Simulation summary

a-InGaZnO₄, reaction In-O + H2S → In-SH + H-O of one molecule with one In-O bond, one representative bond of length 2.19 Å between the attacked In (bound to 6 O) and the departing O (bound to 4 In, at 108°, 112° and 139° to the bond); rev-vdW-DF2 on r2SCAN+rVV10 geometries (remark: barely checked against measurements; a learned potential made the glass; other bonds change too; probably about 0.2 eV too low, to judge by coupled cluster on molecules; the search is unsure in glasses with a metal; the attacked bond doesn't fully break); ETS (vs. free gas + empty glass) 2.85 eV; barrier height from the molecule's lowest-energy configuration adjacent to the bond 0.32 eV
reaction Ru(EtCp)* → Ru* + (EtCp)* on Ru(10-15); harmonic transition-state theory on rev-vdW-DF2 (remark: this method missed its lab check on barriers; an adsorbate's ring lies on the surface, and has nearly left its metal); log₁₀ of the forward rate constant kf (s⁻¹) at 200 °C 2.5; log₁₀ of the forward rate constant kf (s⁻¹) at 300 °C 4.4; log₁₀ of the forward rate constant kf (s⁻¹) at 400 °C 5.7
aqueous conversion of [WO3(C6H5O)(OH)]²⁻ (distorted trigonal bipyramidal, singlet, ligand bound by 1 phenolic O) to [WO2(C6H5O)(OH)3]²⁻ (octahedral, singlet, ligand bound by 1 phenolic O), balanced by liquid water; ligand, in any protonation state: phenolate; ωB97M-V/SMD//B3LYP-D4 with no outer waters (remark: not checked against measurements); standard Gibbs energy difference (products − reactants) at 25 °C 15.7 kJ/mol
α-cristobalite SiO₂(101) surface with 4.9 single silanol groups/nm², reaction O-H* + AsCl3 → O-AsCl2* + HCl (first ligand exchange), slab area 1.63 nm² per cell; r2SCAN+rVV10 (remark: so low a frequency is only rough); transition-state ν_imag (lower bound) 39 cm⁻¹
cubic cadmium telluride, Pᵢ; r2SCAN+rVV10 with HSE06 band edges (remark: a lower state may be missing; a charge may not be stable); q_max (stable charge states) 2 e
gaseous Me2C=CH2, name: isobutene; binary-encounter-Bethe (BEB) theory on G0W0 levels//ωB97X-D3(BJ) (remark: not checked against measurements); electron energy at the peak of the ionisation cross section 72 eV
argutite (germania), Cu_Ge, charge +1, spin 2, about C2v symmetry, nucleus: O with 2 Ge at 1.86 Å and 1 Cu at 1.94 Å, 1.94 Å from the atom with the most spin, mean of 2 alike; hybrid DFT (HSE06); ¹⁷O A_iso -20.4 MHz; anisotropic ¹⁷O hyperfine coupling constant b (A∥ = a + 2b) -5.70 MHz; eQV_zz/h at the ¹⁷O nucleus 8.30 MHz; EFG asymmetry (Vxx − Vyy)/Vzz 0.10; ∫(ρ↑ − ρ↓) dV over the atom's Voronoi cell 0.153 electrons; s-projected spin magnetization within the atom's PAW sphere 0.011 electrons
InAl₃As₄ (space group P-43m, #215), Fe_In, atomically ordered alloy; r2SCAN with HSE06 band edges (remark: this method missed its lab check on levels); zero-phonon line energy E_ZPL for capture of a hole by the defect with charge -1 1.11 eV; Franck–Condon relaxation energy on hole trapping by the -1 charge state 0.08 eV; 300 K emission peak width (FWHM) for capture of a VBM hole by the -1 charge state 0.16 eV
amorphous HfO2 on amorphous Al2O3, O atom (bonded to 3 Hf at 2.06 to 2.12 Å; 1.5 Å from the defect's centre; 5.9 Å into the amorphous HfO2 from the other interface) at interstitial H (charge +1; 4.7 Å into the amorphous HfO2 from the interface) in a stack; r2SCAN ΔSCF on HSE06 geometries (remark: atoms' shifts narrowly missed their lab check; one small model of the interface); O 1s BE shift (reference: mean peak position inside the amorphous HfO₂, defect absent) 0.29 eV
MoC (space group P-6m2), Cr migration by the vacancy mechanism, on Mo's site, paired with a vacancy of Mo; DFT (r2SCAN); Bader charge on Cr at the saddle point 1.23 e; magnetic moment of Cr at the transition state 1.23 μB; relaxation volume at the saddle point -2.7 Å3; d_min(Cr-C) at the TS 2.14 Å
amorphous Sc2O3, one Ar atom, at one cell's lowest site, centred 2.34 Å from the nearest atom of the undisturbed glass, closest contact Ar to Sc 2.56 Å; PBE0-D3(BJ) on r2SCAN+rVV10 geometries (remark: not checked against measurements; a learned potential made the glass); E_sol (vs. free gas, < 0 if bound) 1.54 eV
amorphous Ga-Zn-O with Ga:Zn = 5:1, O atom (bonded to 3 Ga; 3.24 Å from the defect) at an O vacancy (charge 0; the missing O was bonded to 3 Ga; nearest metals Ga at 1.5 Å, Ga at 1.6 Å, Ga at 2.1 Å, Ga at 3.6 Å and Ga at 3.7 Å); DFT (r2SCAN) (remark: such values missed their lab check; a learned potential made the glass); nuclear quadrupole coupling constant C_Q of ¹⁷O 5.51 MHz; electric-field-gradient (EFG) asymmetry η 0.36
perovskite LaLuO3, (111) film at 0% biaxial strain, space group Pnma, pseudocubic axes a ≤ b ≤ c; DFT (LDA) (remark: not checked against measurements); cell length a 4.086 Å; b-axis lattice constant 4.086 Å; cell length c 4.120 Å; V/Z 68.80 Å3; average M–X–M angle between connected octahedra 142.7 deg; greatest deviation of any interaxial angle from 90° 0.5 deg
rock salt ZnO with Zr on 4.17% of the cation sites and compensating vacancies on 4.17% of the cation sites, stress-free, one quasi-random Zn44Zr2O48 cell; DFT (PBEsol) (remark: the same calculation in HSE06 missed its lab check); calculated band-gap energy (counting any defect levels) 1.00 eV
adsorbed Re monomer on ML 1T-PtSe₂, unreacted on the surface; r2SCAN+rVV10 (remark: this method missed its lab check; rests on an intact structure that is metastable against reacting with the surface); Eb = E_slab + E_atom − E_slab+atom 2.19 eV
interstitial O near the interface of amorphous HfO2 on amorphous InGaZnO4, 0.7 Å into the amorphous InGaZnO4 from interface 1, bonded to 1 In + 1 O at charge +1, bonded to 1 Ga + 1 In + 1 Zn at charge -2, Fermi level at the VBM of amorphous InGaZnO4, against O2 molecules; HISS (remark: one site in one model; not checked against measurements); defect formation energy in charge state +1 -1.14 eV; defect formation energy in charge state 0 0.86 eV
c-indium(III) oxide, Be_In, charge 0, spin 1/2, on the In site with 6 O at a mean 2.19 Å, about C1 symmetry, nucleus: In with 6 O at 2.11 to 2.25 Å, 2.25 Å from the atom with the most spin; DD-PBE0 on HSE06 geometries (remark: a lower, rearranged state exists); NQCC of ¹¹⁵In 161 MHz; ∫(ρ↑ − ρ↓) dV over the atom's Voronoi cell -0.005 electrons
O₂* → 2 O* on O-precovered Rh(111) (9.9 O/nm²), cell cross-section 1.01 nm^2; harmonic transition-state theory on r2SCAN+rVV10//rev-vdW-DF2 (remark: the same calculation in rev-vdW-DF2 missed its lab check on clean surfaces' barriers; the layer rearranges into a higher form than its reference, and a lower one may exist; the search may have missed a lower arrangement of the layer; the slab's lower magnetic state isn't used); 300 °C reverse rate constant per site at unit coverages, log10(k/s⁻¹) -10.5
atomic fluorine on the aluminum/rhodium-terminated RhAl(110) surface precovered with chlorine at 3.0 atoms/nm², cell cross-section 1.01 nm^2; RPBE//rev-vdW-DF2 (remark: the same calculation in rev-vdW-DF2 missed its lab check on clean surfaces); chemisorption or physisorption energy (negative if bound) -4.38 eV; ΔE_ads relative to the clean surface (positive = weaker adsorption) -0.08 eV
bare β-Ga2O3(010), surface Ga atom (bonded to 4 O, and to C of the adsorbate; 0.3 Å above the adsorbate-free surface's top heavy atom) beside reacted hexafluorobutadiene (split into F (on Ga) and C4F5 (on Ga and O)), coverage 0.73 per nm²; r2SCAN+rVV10 (remark: the surface is metastable, as it has a lower form; other products may be lower); shortest Ga-O bond distance 1.90 Å; max. Ga-O bond distance 2.16 Å; bond length between surface Ga and adsorbate C 2.05 Å
magnesia (MgO) (space group Fm-3m, #225), Ni_Mg, spin-polarized, total moment 1 μB at charge state +1 and 2 μB at charge state 0; HISS (remark: such values missed their lab check); vertical emission energy for recombination of a conduction band electron with the defect in charge state +1 4.79 eV; vertical photoionization energy for hole emission from charge state +1 3.02 eV
gaseous HiPr-amd, name: N,N'-diisopropylacetamidine; binary-encounter-Bethe (BEB) theory on G0W0 levels//ωB97X-D3(BJ) (remark: not checked against measurements); electron-impact ionization rate constant (Maxwellian EEDF, Te = 2 eV) 7.5e-16 m³/s; electron-impact ionization rate constant (Maxwellian EEDF, Te = 3 eV) 5.6e-15 m³/s; electron-impact ionization rate constant (Maxwellian EEDF, Te = 5 eV) 3.6e-14 m³/s; electron-impact ionization rate constant (Maxwellian EEDF, Te = 10 eV) 1.9e-13 m³/s
In-Ga-Zn oxide (amorphous, 1:3:2 metal atomic ratio), O atom (neighbours Ga at 1.84 Å (which has 4 O), Ga at 1.88 Å (4 O), Ga at 1.98 Å (5 O), In at 2.53 Å (6 O); 2.4 Å from the defect) at an O vacancy (charge +2; the missing O was bonded to 1 In, 2 Ga and 1 Zn; nearest metals In at 2.1 Å, Zn at 2.3 Å, Ga at 2.4 Å, Ga at 2.4 Å and In at 2.8 Å); HSE06 on r2SCAN geometries (remark: such values missed their lab check; a learned potential made the glass); nuclear quadrupole coupling constant C_Q of ¹⁷O 3.94 MHz; electric-field-gradient (EFG) asymmetry η 0.28
clean (001) surface of monoclinic HfO₂, ordered monolayer of the carboxylic acid C8H8O2 (R-COOH → RCOO* + H*, R = benzyl, H* on a surface anion); r2SCAN+rVV10 on rev-vdW-DF2 geometries (remark: this kind of calculation missed its lab check; at one density or more, includes a rearrangement of the surface); grafting density that minimizes the energy per molecule (candidates 2.53 and 3.79) 2.53 molecules/nm²